Calculated properties

1. rubidium tetrafluoroaurate (I4/mcm): DFT (r2SCAN) density 5.23 g/cm³, energy above competing phases -100 meV/atom, cohesive energy 3.24 eV/atom [experiment: density 5.25 g/cm³ (KBrF4 type, powder, X-ray density)]